Calculated properties

| formula | symmetry | method | remark | result |
|---|---|---|---|---|
| Y2SiO4(CO3) | P-1, no. 2 | r²SCAN | - | elastic constant (C45) 12.4 GPa; elastic constant (C46) 5.8 GPa; elastic constant (C56) 1.8 GPa |
| magnesium ultraphosphate | P21/c, no. 14 | r²SCAN | - | elastic constant (C44) 38.9 GPa; elastic constant (C55) 19.6 GPa; elastic constant (C66) 19.8 GPa; elastic constant (C15) 3.5 GPa; elastic constant (C25) -5.2 GPa; elastic constant (C35) 11.5 GPa |
| Y4PdAu3 | Pmm2, no. 25 | r²SCAN | - | elastic constant (C44) 32.8 GPa; elastic constant (C55) 8.9 GPa; elastic constant (C66) 43.4 GPa |
| CaHfV2O8 | I-4m2, no. 119 | r²SCAN | - | elastic constant (C11) 273 GPa; elastic constant (C12) 55.8 GPa; elastic constant (C13) 94.0 GPa; elastic constant (C33) 357 GPa; elastic constant (C44) 49.4 GPa; elastic constant (C66) 23.7 GPa |
| holmium(III) telluride | Fddd, no. 70 | r²SCAN+rVV10 | - | elastic constant (C44) 20.4 GPa; elastic constant (C55) 30.3 GPa; elastic constant (C66) 21.1 GPa |
| La6As5S | C2/m | r²SCAN+rVV10 | - | elastic constant (C11) 131 GPa; elastic constant (C12) 39.0 GPa; elastic constant (C13) 53.0 GPa; elastic constant (C22) 131 GPa; elastic constant (C23) 53.1 GPa; elastic constant (C33) 117 GPa |
| La4PtAsTe2 | P2/m, no. 10 | r²SCAN+rVV10 | - | elastic constant (C11) 87.9 GPa; elastic constant (C12) 45.8 GPa; elastic constant (C13) 45.3 GPa; elastic constant (C22) 103 GPa; elastic constant (C23) 49.8 GPa; elastic constant (C33) 92.2 GPa |
| Na4(SeO4)2·3H2O | Fdd2, no. 43 | r²SCAN | - | elastic constant (C11) 70.5 GPa; elastic constant (C12) 24.7 GPa; elastic constant (C13) 27.2 GPa; elastic constant (C22) 47.1 GPa; elastic constant (C23) 21.3 GPa; elastic constant (C33) 49.5 GPa |
| SrCaAg3 | Cmcm, no. 63 | r²SCAN | - | elastic constant (C44) 18.7 GPa; elastic constant (C55) 21.7 GPa; elastic constant (C66) 16.5 GPa |
| Ba2CuAsP | Pmmn, no. 59 | r²SCAN+rVV10 | elastically unstable | elastic constant (C11) 84.8 GPa; elastic constant (C12) 23.0 GPa; elastic constant (C13) 24.2 GPa; elastic constant (C22) 84.2 GPa; elastic constant (C23) 32.1 GPa; elastic constant (C33) 95.5 GPa |
| Pd2GeO6 | C2/m, no. 12 | r²SCAN+rVV10 | - | elastic constant (C11) 136 GPa; elastic constant (C12) 68.9 GPa; elastic constant (C13) 107 GPa; elastic constant (C22) 344 GPa; elastic constant (C23) 60.3 GPa; elastic constant (C33) 149 GPa |
| TaMo3B2C2 | Amm2, no. 38 | r²SCAN | - | elastic constant (C44) 193 GPa; elastic constant (C55) 181 GPa; elastic constant (C66) 284 GPa |